a single Ti adatom on monolayer WSe2 under 1.5% of biaxial tension by r2SCAN+rVV10 → nearest-neighbor Se distance at the lowest-energy site 2.54 Å, adatom z coordinate at its ground-state site, with the clean surface's topmost atom at z = 0 1.64 Å, Bader charge in the most favourable adsorption site 0.84 e, abs(m$_s$) of the adatom from Hirshfeld partitioning, lowest-energy adsorption site 2.56 μB